## Cd1 Pb4 Se5 in R-3m
r2SCAN+rVV10 results
magnetic moment per atom: 0.00 μ_B/atom

## Cu2 Ga2 Mo1 O16 W3 in P1
hybrid DFT (HSE06) results
magnetic moment per atom: 0.00 μ_B/atom

## Cd1 N29 Pm29 S1 in P4/m
DFT (r2SCAN) results
remark: 4f moments left out
magnetic moment per atom: 0.00 μ_B/atom

## Al1 Ir1 Zr1 in P6<sub>3</sub>/mcm
hybrid DFT (HSE06) results
magnetic moment per atom: 0.00 μ_B/atom

## Ge2 K1 Li1 S6 Y2 in P-1
r2SCAN+rVV10 results
magnetic moment per atom: 0.00 μ_B/atom

## Fe1 Ir5 La4 in C2
DFT (r2SCAN) results
remark: the magnetic order is undecided
magnetic moment per atom: 0.00 μ_B/atom

## Ag1 In2 Mg1 O12 V3 in C2/c
DFT (PBEsol) results
magnetic moment per atom: 0.00 μ_B/atom

## Au2 Ni9 O13 in P2/m
DFT (r2SCAN) results
remark: the magnetic order is undecided
magnetic moment per atom: 0.02 μ_B/atom

## K2 Mg1 Te2 in Ibam
DFT (r2SCAN) results
magnetic moment per atom: 0.00 μ_B/atom

## Re3 Sc2 Si1 in P6<sub>3</sub>/mmc
DFT (r2SCAN) results
magnetic moment per atom: 0.00 μ_B/atom

## Ba3 Ge1 Ni1 O4 Sc1 in P4/nmm
r2SCAN+rVV10 results
magnetic moment per atom: 0.00 μ_B/atom

## ordered PtGe<sub>0.5</sub>Si<sub>0.5</sub> in Pmn2<sub>1</sub>
DFT (r2SCAN) results
magnetic moment per atom: 0.00 μ_B/atom

## Ac1 N2 in P3<sub>1</sub>21
DFT (r2SCAN) results
magnetic moment per atom: 0.00 μ_B/atom

## Ba1 Pb1 Se2 Sn1 Te1 in Cm
r2SCAN+rVV10 results
magnetic moment per atom: 0.00 μ_B/atom

## In3 N13 P6 in R3m
DFT (r2SCAN) results
magnetic moment per atom: 0.00 μ_B/atom

## Ca4La6IrPd39Al10 in Pmm2
DFT (r2SCAN) results
magnetic moment per atom: 0.00 μ_B/atom